Task: estimate the DFT (LDA) result for ordered In0.5Ga0.5S0.5Te0.5 in Pm (-2% biaxial strain in the (001) plane).
Answer: volume per atom 24.5 A^3/atom

Q: What does PET-MAD-S 1.6 (machine-learned potential) give for Sr2Mg2Zn3AgSi4 in Cm?
A: The volume per atom is 20.4 A^3/atom.